transition-state theory on RPBE//r2SCAN+rVV10 run on α-cristobalite SiO2(101) surface with a single-silanol density of 4.9 nm⁻², reaction O-HfCl(OH)2* + H2O → O-Hf(OH)3* + HCl (co-reactant's ligand exchange; following O-H* + HfCl4 → O-HfCl3* + HCl and then O-HfCl3* + H2O → O-HfCl2(OH)* + HCl and then O-HfCl2(OH)* + H2O → O-HfCl(OH)2* + HCl; the grafted Hf is bonded to one O and one OH of the surface), surface supercell of 1.63 nm² (remark: r2SCAN+rVV10 missed its lab check on barriers; the products lie above the transition state; the saddle may be that of another motion) finished: log10 of the rate constant in s⁻¹ from the adsorbed state at 300 °C = 8.5, log10 of the rate constant in s⁻¹ from the adsorbed state at 400 °C = 9.1
transition-state theory on rev-vdW-DF2//r2SCAN+rVV10 run on Si(111) whose top-layer Si atoms each carry one H, etch step (*Si)SiHF2 → *SiH + SiF2(g) (SiF2 leaving), cell area 1.15 nm² (remark: r2SCAN+rVV10 missed its lab check on barriers) finished: log10 of the rate coefficient for barrier crossing in s⁻¹ at 25 °C = -22.2, log10 of the rate coefficient for barrier crossing in s⁻¹ at 250 °C = -7.1, log10 of the rate coefficient for barrier crossing in s⁻¹ at 600 °C = 0.9
transition-state theory on HSE06-D3(BJ)//r2SCAN+rVV10 with a CCSD(T) cluster correction run on otherwise H-covered Si(001)-2×1, reaction SnH3* + H* → SnH2* + H2(g) (elimination from an adsorbed fragment; the group's H leaves with the other site's H) at the two atoms of one dimer (Ge-SnH3 and Ge-H), 2.36 nm² cell (remark: not checked against measurements) finished: log_10 of the elementary rate constant k in s⁻¹ for passage over the barrier at T = 400 °C = -0.2, log_10 of the elementary rate constant k in s⁻¹ for passage over the barrier at T = 600 °C = 3.0, log_10 of the elementary rate constant k in s⁻¹ for passage over the barrier at T = 800 °C = 5.1, log_10 of the elementary rate constant k in s⁻¹ for passage over the barrier at T = 1000 °C = 6.5
transition-state theory on rev-vdW-DF2//r2SCAN+rVV10 run on H-covered 2×2 GaN(0001) with adsorbed N adatoms, reaction B(C2H5)3(g) + H* → B(C2H5)2* + C2H6(g) (exchange with a surface group; the molecule's C atom bonds to the surface group's H atom, and the rest of the molecule stays on the surface) at a surface N adatom, surface supercell of 1.05 nm² (remark: not checked against measurements; a higher saddle may lie on the way) finished: log10 of the rate coefficient in s⁻¹ for the barrier crossing out of an intermediate at 700 °C = 6.2, log10 of the rate coefficient in s⁻¹ for the barrier crossing out of an intermediate at 900 °C = 7.4, log10 of the rate coefficient in s⁻¹ for the barrier crossing out of an intermediate at 1100 °C = 8.2
transition-state theory on r2SCAN+rVV10 run on otherwise clean silicon (001)-2×1 surface with one gallium atom just beneath the site, reaction H* + H* → H2(g) (recombinative desorption) at the two atoms of one dimer (Si-H and Si-H), surface supercell of 2.36 nm² (remark: this method missed its lab check on barriers) finished: log10 of the rate coefficient for crossing the barrier, in s⁻¹, at 400 °C = -4.9, log10 of the rate coefficient for crossing the barrier, in s⁻¹, at 600 °C = -0.7, log10 of the rate coefficient for crossing the barrier, in s⁻¹, at 800 °C = 2.0, log10 of the rate coefficient for crossing the barrier, in s⁻¹, at 1000 °C = 3.8
transition-state theory on ωB97M-V//r2SCAN+rVV10 run on hydroxylated α-Al2O3(0001) surface (15.3 bridging OH nm⁻²), reaction O-H* + HfCl4 → O-HfCl3* + HCl (first ligand exchange), surface supercell of 1.37 nm² (remark: r2SCAN+rVV10 missed its lab check on barriers) finished: log10 of the rate constant in s⁻¹ from the adsorbed state at 100 °C = -1.3, log10 of the rate constant in s⁻¹ from the adsorbed state at 200 °C = 1.7, log10 of the rate constant in s⁻¹ from the adsorbed state at 300 °C = 3.7, log10 of the rate constant in s⁻¹ from the adsorbed state at 400 °C = 5.1
transition-state theory on rev-vdW-DF2//r2SCAN+rVV10 run on H-Ge(100) surface (2×1, 1 H on each dimer atom), etch step (*Ge)2(*GeH)GeF + HF(g) + H2O(g) → (*Ge)2GeF2 + *GeH2 + H2O(g) (HF breaking the Ge-Ge dimer bond, with H2O as the proton's relay), in-plane cell area of 1.28 nm² (remark: r2SCAN+rVV10 missed its lab check on barriers) finished: log10 of the rate constant in s⁻¹ for reaction from the adsorbed state at 25 °C = -6.9, log10 of the rate constant in s⁻¹ for reaction from the adsorbed state at 250 °C = 0.9, log10 of the rate constant in s⁻¹ for reaction from the adsorbed state at 600 °C = 5.1
transition-state theory on r2SCAN+rVV10 run on Ir(111) clean surface, reaction C5H5* → C5H4* + H* (ligand's decomposition on a metal; following CpH → C5H5* + H), surface supercell of 1.02 nm² finished: log10 of the rate coefficient for crossing the barrier, in s⁻¹, at 100 °C = -1.0, log10 of the rate coefficient for crossing the barrier, in s⁻¹, at 200 °C = 2.1, log10 of the rate coefficient for crossing the barrier, in s⁻¹, at 300 °C = 4.1, log10 of the rate coefficient for crossing the barrier, in s⁻¹, at 400 °C = 5.5
transition-state theory on HSE06-D3(BJ)//r2SCAN+rVV10 run on β-Si3N4(0001) with 6.0 NH2 and 6.0 NH per nm², reaction N-H* + SiH3(NiPr2) → N-SiH3* + HNiPr2 (first ligand exchange), 1.50 nm² cell (remark: r2SCAN+rVV10 missed its lab check on barriers) finished: log10 of the rate constant in s⁻¹ from the adsorbed state at 100 °C = -4.9, log10 of the rate constant in s⁻¹ from the adsorbed state at 200 °C = -1.3, log10 of the rate constant in s⁻¹ from the adsorbed state at 300 °C = 1.0, log10 of the rate constant in s⁻¹ from the adsorbed state at 400 °C = 2.6
transition-state theory on r2SCAN+rVV10 run on monoclinic HfO2(-111) ALD starting surface with 2.3 terminal hydroxyls and 2.3 bridging hydroxyls (OH) per nm², reaction O-Hf(NMe2)3* → O-HfH(NMe2)2* + MeN=CH2 (β-hydride elimination; following O-H* + Hf(NMe2)4 → O-Hf(NMe2)3* + HNMe2; the grafted Hf is bonded to two O of the surface), surface supercell of 1.31 nm² (remark: not checked against measurements; the products lie above the transition state; the saddle may be that of another motion) finished: log10 of the rate coefficient for crossing the barrier, in s⁻¹, at 100 °C = -12.4, log10 of the rate coefficient for crossing the barrier, in s⁻¹, at 200 °C = -7.1, log10 of the rate coefficient for crossing the barrier, in s⁻¹, at 300 °C = -3.7, log10 of the rate coefficient for crossing the barrier, in s⁻¹, at 400 °C = -1.3
transition-state theory on RPBE//r2SCAN+rVV10 run on W(110) with 3.5 F per nm² on its terrace, etch step *WF2 + *F → WF3(g) (the W is an adatom, and takes F from the terrace), 1.13 nm² cell (remark: not checked against measurements; a higher saddle may lie on the way; a lower path may exist; the products lie above the transition state) finished: log10 of the rate coefficient for barrier crossing in s⁻¹ at 25 °C = -3.2, log10 of the rate coefficient for barrier crossing in s⁻¹ at 250 °C = 3.7, log10 of the rate coefficient for barrier crossing in s⁻¹ at 600 °C = 7.4
transition-state theory on rev-vdW-DF2//r2SCAN+rVV10 run on otherwise H-covered AlN(0001), reaction NH2* + H* → NH* + H2(g) (elimination from an adsorbed fragment; the group's H leaves with the other site's H) at two neighbouring top atoms (Al-NH2 and Al-H), H on three top atoms in four, 1.00 nm² cell (remark: not checked against measurements; the surface rearranged as it relaxed) finished: log10 of the rate coefficient for crossing the barrier, in s⁻¹, at 1100 °C = 8.5, log10 of the rate coefficient for crossing the barrier, in s⁻¹, at 1350 °C = 9.2, log10 of the rate coefficient for crossing the barrier, in s⁻¹, at 1600 °C = 9.7